Calculated properties

RPBE-D3(0) on r2SCAN+rVV10 geometries predicts that one O2 molecule on free-standing graphene with a divacancy whose 4 rim atoms are replaced by O (remark: r2SCAN+rVV10 missed its lab check on the few such cases measured; may not be converged; one such state, which may not be the lowest) has an energy relative to the free gas (chemisorbed) of 0.65 eV. HSE06-D3(BJ) on r2SCAN+rVV10 geometries predicts that one N2 molecule on free-standing monolayer 1H-MoS2 with two S vacancies, one in each face and as close as they can be (remark: r2SCAN+rVV10 missed its lab check on the few such cases measured; one such state, which may not be the lowest) has an energy relative to the free gas (chemisorbed) of -2.61 eV.